Relaxed structures from a DFT study of the etch step *OH + *OH → *O + H2O(g) (H2O forming from OH and a neighbouring OH; once the site has reacted with 2 HCl) on bare MgO(100)

They can include metastable forms, forms that only their symmetry keeps from distorting, and reference structures, such as a clean host or a free molecule. Many lattices were held, and may come from another functional. Learned potentials proposed many of the starting structures, and made any amorphous part.

A slab (2 Cl, 48 Mg and 47 O atoms), relaxed in r2SCAN+rVV10 with the first 32 atoms held:
97
Lattice="11.8655 0 0 0 11.8655 0 0 0 20" pbc="T T F"
O 1.464 1.476 6
O 4.431 1.476 6
O 7.397 1.476 6
O 10.364 1.476 6
Mg 2.948 2.96 6.04
Mg 5.915 2.96 6.04
Mg 8.881 2.96 6.04
Mg 11.847 2.96 6.04
O 1.464 4.442 6
O 4.431 4.442 6
O 7.397 4.442 6
O 10.364 4.442 6
Mg 2.948 5.926 6.04
Mg 5.915 5.926 6.04
Mg 8.881 5.926 6.04
Mg 11.847 5.926 6.04
O 1.464 7.408 6
O 4.431 7.408 6
O 7.397 7.408 6
O 10.364 7.408 6
Mg 2.948 8.892 6.04
Mg 5.915 8.892 6.04
Mg 8.881 8.892 6.04
Mg 11.847 8.892 6.04
O 1.464 10.375 6
O 4.431 10.375 6
O 7.397 10.375 6
O 10.364 10.375 6
Mg 2.948 11.859 6.04
Mg 5.915 11.859 6.04
Mg 8.881 11.859 6.04
Mg 11.847 11.859 6.04
Mg 1.468 1.466 7.991
O 5.918 0.001 8.104
Mg 4.431 1.463 8.142
Mg 7.394 1.473 8.107
Mg 10.359 1.472 8.132
O 5.907 2.96 8.115
O 8.889 2.961 8.114
Mg 1.468 4.453 8.136
Mg 4.447 4.467 8.111
Mg 7.394 4.451 8.114
Mg 10.348 4.464 8.108
O 2.949 5.908 8.111
O 5.922 5.921 8.104
O 8.879 5.925 8.108
O 11.841 5.912 8.11
Mg 1.485 7.431 8.127
Mg 4.421 7.428 8.131
Mg 7.391 7.413 8.111
Mg 10.365 7.412 8.116
O 2.949 8.897 8.099
O 5.927 8.886 8.101
O 8.88 8.889 8.106
O 11.837 8.898 8.11
Mg 4.433 10.34 8.123
Mg 1.484 10.355 8.148
Mg 7.39 10.364 8.115
Mg 10.352 10.354 8.109
O 8.887 11.859 8.112
O 2.918 0.03 8.164
O 11.863 0.032 8.152
O 0.01 2.93 8.167
O 2.917 2.93 8.166
O 4.415 1.48 10.233
O 7.399 1.476 10.22
O 10.375 1.48 10.227
Mg 5.937 2.961 10.19
Mg 8.849 2.963 10.187
Mg 3.075 3.084 10.231
Mg 11.722 3.09 10.23
O 1.463 4.421 10.226
O 7.399 4.44 10.222
O 4.466 4.467 10.227
O 10.329 4.474 10.229
Mg 5.921 5.944 10.192
Mg 8.871 5.943 10.192
Mg 2.955 5.974 10.203
Mg 11.847 5.964 10.188
O 1.449 7.386 10.19
O 4.453 7.385 10.191
O 7.405 7.407 10.221
O 10.361 7.41 10.22
Mg 0.007 8.87 10.212
Mg 5.906 8.881 10.212
Mg 8.87 8.881 10.192
O 10.322 10.346 10.224
O 1.425 10.426 10.175
O 4.505 10.365 10.162
O 7.407 10.374 10.217
Mg 11.721 11.724 10.225
Mg 5.936 11.841 10.186
Mg 8.85 11.846 10.188
Mg 3.071 11.678 10.29
Mg 2.961 8.854 10.487
Cl 1.456 1.492 11.369
Cl 2.942 9.184 12.816
